Calculated properties

Ti₃Ir₂Cu in #164
functional: r²SCAN+rVV10
computed band-gap energy: 0.00 eV

ordered In₀.₄Ga₀.₆P in #44, (100) plane strained biaxially by +0.8%
functional: HSE06
computed band-gap energy: 1.77 eV
observed: In0.4Ga0.6P (alloy, F-43m): optical gap 1.85 eV (approximate, 3.5-4 nm film made by ion implantation on GaP(111), optical absorption)

Fe₂Ni in #164
functional: HSE06
computed band-gap energy: 0.00 eV

TiReAs₂ in #26
functional: WC
computed band-gap energy: 0.00 eV

Rb2CsRhF6 in Fm-3m
functional: PBEsol
computed band-gap energy: 2.18 eV

NiTi in #147, (0001) plane strained biaxially by +1%
functional: HSE06
computed band-gap energy: 0.00 eV
observed: unstrained NiTi (austenite, Pm-3m): band gap 0 eV (metallic, no gap)

ordered Sc₂MnFeSi₁.₅Ge₀.₅ in #6, (010) plane strained biaxially by -3%
functional: HSE12
computed band-gap energy: 0.00 eV

SmMn2Sn2 in I4/mmm
functional: r²SCAN
remark: not the ground state
computed band-gap energy: 0.00 eV

Na₂InH₅ in #123
functional: HSE06
computed band-gap energy: 1.49 eV

Co₂Ga₂Se₅ in #164, at 1.5 GPa
functional: optB88-vdW
computed band-gap energy: 0.00 eV

GaNbO₄ in #12, (001) plane strained biaxially by +1.5%
functional: PBEsol
computed band-gap energy: 3.56 eV

Co₄Al₃Si in #146
functional: r²SCAN
computed band-gap energy: 0.00 eV